Computed values

HISS predicts that GaNiInF6 (space group P312, #149) (remark: without LO-TO splitting) has a highest-frequency Γ mode without LO–TO splitting of 532 cm^-1.

DFT-HSE06 gives Mg2Sr2SiGe (space group Pmc21, #26) (lattice parameters set to Ba2Mg2SiGe values) a calculated band-gap energy of 0.4 eV.

r2SCAN+D3(BJ) predicts that Bi4Se3 (space group R-3m) has an average volume per atom of 31 Å3/atom.

PET-OMAD-S (machine-learned potential) predicts that ReRh3As4 (space group Pm, #6) ((001)-plane biaxial strain: +2%) has an E(ε) − E(0) of 9.475 meV/atom and an average of the two in-plane principal stresses (tension taken as positive) of 4.844 GPa.

r2SCAN+D3(BJ) gives C12H18Cd2Cl4N6Se2 (space group P-1, #2) an average volume per atom of 12 Å3/atom.

WC predicts that zinc blende BeTe (+2.4% uniaxial deformation along [110], cell otherwise fixed) has a calculated band-gap energy of 1.8 eV. When unstrained BeTe (zinc blende, F-43m) is measured, the band gap is 2.8 eV (300 K, indirect, optical reflection).

DFT-PBEsol predicts that Ag5Cu (space group Cmmm, #65) ((001)-plane biaxial strain: -3%) has an E(ε) − E(0) of 11.17 meV/atom and an average of the two in-plane principal stresses (tension taken as positive) of -4.123 GPa.

r2SCAN+SOC predicts that AlCu4Sc5 (space group P4/mmm, #123) has an average volume per atom of 17 Å3/atom.

DFT-r2SCAN predicts that Ge3Si4C3 (space group R3m, #160) (P = 6 GPa) has a unit-cell parameter a of 3.364 Å, a lattice constant c of 43.70 Å, a ρ of 4.261 g cm⁻³, an average nearest-neighbor distance of 1.968 Å, a smallest first-neighbour distance of germanium of 2.047 Å and a longest Ge bond length in the first coordination shell of 2.375 Å.

DFT-HSE06 gives HfPdAu6 (space group C2) a calculated band-gap energy of 0.0 eV.

DFT-PBEsol gives MnFe5CoNi (space group Immm) (+1.5% biaxial strain in the (001) plane) (remark: doubtful) an E(ε) − E(0) of 3.408 meV/atom.

mBEEF gives D019 Fe3Ge (space group P63/mmc) (spins up-down-up-down) (remark: doubtful) an energy referenced to the calculation started from parallel spins of 206.9 meV per Fe atom.